Cu substituting for Al at the coincidence interface of NiAl(110) with Si-terminated 3C-SiC(111), site of lowest segregation energy, one solute atom per 1.16 nm², near-coincidence match of 10:14 surface cells, in-plane rotation 10.9°, misfit accommodated by straining SiC 1.4% and -0.6%; r2SCAN meta-GGA (remark: an idealized interface, with no sites tried inside the SiC); V_Voronoi of the Cu solute: 13.2 Å³